Calculated properties

With HSE06, we obtain for SnPb2TeO4Br2 in Amm2 (remark: doubtful: the cell and its end members may not have kept one structure) an E_mix (ref. Pb3TeO4Br2 and Sn3TeO4Br2, both Amm2) of -27.21 meV atom⁻¹.